## Ru-Co-Ni-Al compound RuCoNi$_{2}$Al$_{6}$ (P3m1, no. 156)
SG4 results
average DOS within approximately ±0.2 eV of the Fermi level: 0.588 states/eV per atom

## SnPb$_{2}$STe$_{2}$ (P$\bar{3}$m1, no. 164)
PBEsol results
remark: doubtful: the gap is so narrow that the bands may be inverted
m$_{e}$*: 0.12 m0